ferroelectric o-phase (Pca21) ZrO<sub>2</sub> (001) layer between two grounded Ti-terminated TiN (111) contacts, 8 cation planes thick, rock-salt TiN strained to fit the film, abrupt single-domain model, polarization counted from cubic fluorite, with 1/2 H added for each outermost cation at its top interface, polarized toward the top interface, at the interface that the polarization points away from
functional: r2SCAN+rVV10
remark: not checked against measurements
areal density of contacts from the film's O to the electrode's Ti: 22.5 per nm²
shortest length of contacts from the film's O to the electrode's Ti: 2.08 Å
mean length of contacts from the film's O to the electrode's Ti: 2.15 Å
areal density of contacts from the film's Zr to the electrode's Ti: 26.3 per nm²
shortest length of contacts from the film's Zr to the electrode's Ti: 2.93 Å
mean length of contacts from the film's Zr to the electrode's Ti: 3.46 Å

a shorted capacitor of polar (Pca21) Hf0.5Zr0.5O2 (001) between Ti-ended TiN(111) electrodes, 8 cation planes thick, ordered alloy, rock-salt TiN strained to fit the film, single domain, polarization counted from cubic fluorite, with Ga in place of all the outermost cations and 1/2 O removed for each outermost cation at its top interface, polarized toward the top interface, at the interface that the polarization points away from
functional: r2SCAN+rVV10
remark: not checked against measurements; an interface reacted
areal density of contacts from the film's O to the electrode's Ti: 22.7 per nm²
shortest length of contacts from the film's O to the electrode's Ti: 2.08 Å
mean length of contacts from the film's O to the electrode's Ti: 2.16 Å
areal density of contacts from the film's Zr to the electrode's Ti: 12.6 per nm²
shortest length of contacts from the film's Zr to the electrode's Ti: 2.93 Å
mean length of contacts from the film's Zr to the electrode's Ti: 3.43 Å